BaSrScSbO6 in R3
functional: MACE-MPA-0 (machine-learned potential)
remark: without LO-TO splitting
highest-frequency Γ mode without LO–TO splitting: 727 1/cm